Calculated properties

Calculations on I substituting for Se (site 1 of 4) in TaSe2 (P-6m2) (1 in 24) with optB88-vdW (remark: doubtful: it includes the strain energy of another functional's geometry) yield an energy of substitution of 0.18 eV.

With DFT (r2SCAN), we obtain for a Zn(Hg) center (site 2 of 2) in ordered Cd₀.₅Hg₀.₅Te (P3m1) (1 in 8) an energy of substitution of -0.65 eV.

With r²SCAN+SOC, we obtain for As substituting for Sn (site 2 of 2) in SnSi3 (P-4m2) (1 in 6) an energy of substitution of 0.15 eV.

With BEEF-vdW, we obtain for Hg substituting for Zn (site 3 of 3) in CaZn11 (I41/amd) (1 in 22) (remark: doubtful: it includes the strain energy of another functional's geometry) an energy of substitution of 0.69 eV.

Calculations on a Mn(Ni) center in Al5 La1 Ni2 (Immm) (1 in 8) with DFT (LDA) (remark: doubtful: it includes the strain energy of another functional's geometry) yield an energy of substitution of 1.80 eV.

With r²SCAN+rVV10, we obtain for an As(Al) center in Heusler TaCo₂Al (1 in 8) an energy of substitution of 1.35 eV.

With PET-OMat-S (machine-learned potential), we obtain for a Ru(Ir) center in Al1 Ir2 Ti1 (I4/mmm) (1 in 16) an energy of substitution of 0.32 eV.

Calculations on a Ga(Sn) center in Ir1 Sn1 Zr1 (P6̄2c) (1 in 12) with DFT-PBEsol yield an energy of substitution of -0.19 eV.

With DFT (LDA), we obtain for Al substituting for In (site 2 of 2) in ε-InSe (P-6m2) (1 in 16) (remark: doubtful: it includes the strain energy of another functional's geometry) an energy of substitution of -0.42 eV.

With DFT (r2SCAN), we obtain for Li substituting for Cd in stannite Cu2CdGeSe4 (I-42m) (1 in 4) an energy of substitution of -0.86 eV.

With WC, we obtain for Sb substituting for Si in LiAlSi (F-43m) (1 in 16) (remark: doubtful: it includes the strain energy of another functional's geometry) an energy of substitution of 0.29 eV.

Calculations on a Rh(Co) center in Co2 Cu1 Si2 (P4/mbm) (1 in 12) with hybrid DFT (HSE06) yield an energy of substitution of -1.13 eV.

With r²SCAN+SOC, we obtain for a Pt(W) center in Ba1 O4 W1 (C2/c) (1 in 4) an energy of substitution of 10.77 eV.

With DFT-PBEsol, we obtain for a vanadium-for-Pt substitution in Cu1 F6 Pt1 (P1̄) (1 in 6) an energy of substitution of -7.91 eV.

With DFT (LDA), we obtain for an Ir(Co) center in Co1 Mn6 Pt1 (P4/mmm) (1 in 4) (remark: doubtful: it includes the strain energy of another functional's geometry) an energy of substitution of -0.08 eV.

Calculations on an Au(Ag) center (site 2 of 4) in Ag1 O3 V1 (P1) (1 in 8) with r²SCAN+D3(BJ)-ATM (remark: doubtful: it includes the strain energy of another functional's geometry) yield an energy of substitution of 1.18 eV.

With optB88-vdW, we obtain for Sn substituting for Ge (9-fold site) in WCoGe (P31m) (1 in 9) (remark: doubtful: it includes the strain energy of another functional's geometry) an energy of substitution of 1.19 eV.

Calculations on Sb substituting for Cu in T′-La2CuO4 (I4/mmm) (1 in 5) with DFT (r2SCAN) yield an energy of substitution of -0.43 eV.

Calculations on a Te(S) center (next to 1 Ag and 3 In) in Ag1 In1 S2 (Pmn2₁) (1 in 16) with DFT (LDA) (remark: doubtful: it includes the strain energy of another functional's geometry) yield an energy of substitution of 0.73 eV.

Calculations on a P(S) center in In6 S1 Se5 (P3m1) (1 in 4) with vdW-DF-cx (remark: doubtful: it includes the strain energy of another functional's geometry) yield an energy of substitution of 1.93 eV.

Calculations on a Ga(Sn) center (site 1 of 2) in Ca2 O8 Sn3 (C2/m) (1 in 6) with PET-OMat-S (machine-learned potential) yield an energy of substitution of 1.43 eV.

With r²SCAN+D3(BJ), we obtain for a Sc(Ti) center in O6 Se2 Ti1 (R3) (1 in 4) an energy of substitution of 0.69 eV.

With DFT (r2SCAN), we obtain for C substituting for B in Mn2Co21B6 (Fm-3m) (1 in 6) an energy of substitution of 1.03 eV.

With DFT (r2SCAN), we obtain for a P(O) center (site 1 of 2) in C4 O4 Ru1 (Ibam) (1 in 16) (remark: doubtful: it includes the strain energy of another functional's geometry) an energy of substitution of 4.95 eV.

With TM, we obtain for an O(N) center (site 3 of 3) in C1 N5 Nb2 Ti4 (C2/m) (1 in 15) (remark: doubtful: it includes the strain energy of another functional's geometry) an energy of substitution of -1.71 eV.

Calculations on a Sn(Bi) center (site 2 of 2) in Bi1 O6 Sr3 (R3̄) (1 in 4) with r²SCAN+D3(BJ) yield an energy of substitution of -0.36 eV.

With DFT-PBEsol, we obtain for a Co(Zn) center (6-fold site) in Au6 Sn1 Zn8 (R3̄) (1 in 16) an energy of substitution of 1.65 eV.

With r²SCAN+rVV10, we obtain for a Bi(Ag) center in Ag3 N1 O3 Se1 (R3c) (1 in 12) an energy of substitution of 0.68 eV.

Calculations on a Be(Cu) center (site 1 of 2) in famatinite-type Cu₃AsSe₄ (1 in 12) with DFT (r2SCAN) yield an energy of substitution of -0.70 eV.

With DFT-PBEsol, we obtain for a Ga(Si) center in Ni3 Ru1 Si8 (Fmmm) (1 in 16) an energy of substitution of 0.36 eV.

Calculations on Sn substituting for Ge in Ag2CdGeS4 (Pmn21) (1 in 4) with DFT (r2SCAN) yield an energy of substitution of -0.05 eV.

With MS0, we obtain for a Ru(Ir) center in Ir1 Mg1 Ta1 Zn1 (F4̄3m) (1 in 8) (remark: doubtful: the cell isn't fully relaxed) an energy of substitution of 0.80 eV.